Computed values

Cs2Sc4S5 in P-1 | r2SCAN+rVV10 | ΔEf: -1.86 eV atom⁻¹
BaSi4O9 in Ama2 | r2SCAN | modulus of rigidity: 35 GPa | elastic modulus: 85 GPa